Q: What does DFT-r2SCAN give for substitutional Y on the Sc site (Y_Sc) in K3ScCl6 in No. 148 (1-in-4 replacement)?
A: The calculated widest DOS gap near the Fermi level EF is 4.633 eV and the calculated occupied-unoccupied gap is 4.633 eV.

Task: estimate the DFT-PBEsol result for YFePdSi2(100) in No. 119 (9.9 Å thick film).
Answer: magnetic moment 0.1 μB per atom

Q: What does DFT-r2SCAN give for LaCuRhGe2(100) in No. 119 (6.3 Å thick film)?
A: The calculated band gap Eg is 0.0 eV.

Task: estimate the DFT-PBEsol result for the (100) surface of ScCoFeGe2 in I-4m2 (5.8 Å film).
Answer: surface energy σ 2.1 J/m2

Q: What does DFT-r2SCAN give for the (10-11) surface of YMn6Ge6 in P6/mmm (7.7 Å film)?
A: The surface energy σ is 1.3 J/m2.

Q: What does HISS give for a neutral vacant Cu site (Va_Cu) (site 2 of 2) in AgCu6In in No. 187 (cell size N_atoms = 24)?
A: The density of states within about 0.4 eV of the Fermi energy is 0.208 states/eV per atom.

Task: estimate the PBEsol+DMFT result for a (001) film of Ti2Co7 (ca. 12 Å thick, outermost cobalt exchanged for nickel).
Answer: calculated band gap Eg 0.0 eV

Q: What does DFT-r2SCAN give for Ba3RuFe2O9 in P-3m1?
A: The unit cell dimension a is 5.641 Å and the c-axis lattice parameter is 6.922 Å.

Task: estimate the DFT-PBEsol result for a neutral Ti-on-Cu antisite (Ti_Cu) in Ti2MnIr2CuGa2 in No. 115 (cell size N_atoms = 32).
Answer: density of states within about 0.4 eV of the Fermi energy 0.507 states/eV per atom, spin polarisation near the Fermi level 8.03 %, total spin magnetic moment of the cell 1.324 μ_B and max. atomic spin moment ms 0.770 μ_B

Q: What does DFT-HSE06 give for a (100) film of YMn2GeSi (ca. 8 Å thick, outermost manganese exchanged for chromium)?
A: The calculated band gap Eg is 0.0 eV.

Q: What does DFT-r2SCAN give for PdTl2(101) in No. 140 (6.5 Å thick film)?
A: The mean nearest-neighbour distance is 2.790 Å, the separation of the film's two opposite outermost atomic planes is 5.459 Å and the separation of the closest pair of atoms is 2.746 Å.

Q: What does DFT-HSE06 give for Ca2ScAg3 in No. 123?
A: The density of states within about 0.4 eV of the Fermi energy is 0.589 states/eV per atom.

Q: What does BLYP give for ScAg8(110) in No. 139 (12.2 Å thick film)?
A: The vacuum work function is 3.6 eV.

Task: estimate the DFT-HSE06 result for InGaAl4As6 in P3m1.
Answer: calculated widest DOS gap near the Fermi level EF 1.389 eV and calculated occupied-unoccupied gap 1.389 eV

Q: What does DFT-HSE06 give for MoRu2Al(110) in No. 123 (8.4 Å thick film)?
A: The calculated band gap Eg is 0.0 eV.

Q: What does MS-PBEl give for a neutral vacant Hf site (Va_Hf) (site 1 of 2) in HfTaNbC3 in No. 99 (48-atom cell, μi = μi(pure element)) (remark: doubtful: it includes the strain energy of another functional's geometry)?
A: The ΔEf is 7.1 eV.

Q: What does DFT-PBEsol give for Rb4SbAsSn2H2 in Pm?
A: The direction-averaged hole mass mh (harmonic mean) is 0.344 mₑ and the ΔE_mix vs. P21/m Rb2SbSnH and P21/m Rb2AsSnH is 5.045 meV/atom.

Q: What does DFT-r2SCAN give for neutral B at an interstitial site (B_i) in MoCuAl10 in No. 2 (36-atom cell, μi = μi(pure element))?
A: The ΔEf is 1.0 eV.

Task: estimate the DFT-HSE06 result for YIrSi3 in No. 107.
Answer: density of states within about 0.4 eV of the Fermi energy 0.225 states/eV per atom

Task: estimate the DFT-HSE06 result for a neutral S interstitial in HgZn3S4 in Pm (32-atom cell, from the pure elements).
Answer: ΔEf 1.9 eV

Task: estimate the r²SCAN+SOC result for Hf4SbAsP2(11-20) in No. 187 (9.3 Å thick film) (remark: doubtful: it includes the strain energy of another functional's geometry).
Answer: surface energy σ 1.7 J/m2

Task: estimate the r²SCAN+rVV10 result for a neutral vacant Cl site (Va_Cl) (site 2 of 2) in Mn2Cl2BrI in No. 8 (24-atom cell, μi = μi(pure element)).
Answer: ΔEf 4.2 eV

Task: estimate the PET-OMat-S (machine-learned potential) result for ErRu2Sn in No. 139.
Answer: cell volume per atom 18 Å^3/atom

Q: What does DFT-PBEsol give for KCNSe(010) in No. 57 (16.7 Å thick film)?
A: The calculated minimum vertical band gap is 3.657 eV.